According to HSE06, RbLiCl2 (space group P4/nmm) (+2.4% uniaxial strain along [001]) has a calculated band gap of 5.97 eV.
In the lab, O2 (solid, Pm-3n) shows a density of 1370 kg/m³ (54.36 K, at the triple point). At the HSE06+D3 level, O (space group Cmcm) shows a density of 2.151 g/cm³, a mean distance to the nearest neighbour of 1.207 Å, a lattice constant a of 7.707 Å, a lattice constant b of 4.277 Å, a lattice constant c of 2.998 Å and a mean distance from the O site to its first shell of neighbours of 1.207 Å.